- Bi3 O2 Sb1 Sr8 in #38: PBEsol+D3(BJ) (remark: doubtful: it includes the strain energy of another functional's geometry) ΔH_mix relative to Sr4Bi2O (I4/mmm) and Sr4Sb2O (I4/mmm) 1.366 meV atom⁻¹
- Bi1 O2 Sb3 Sr8 in #38: r²SCAN (remark: doubtful: a reported test of magnetic order or of stability may not show what is said of it) ΔH_mix relative to Sr4Bi2O (I4/mmm) and Sr4Sb2O (I4/mmm) -0.763 meV atom⁻¹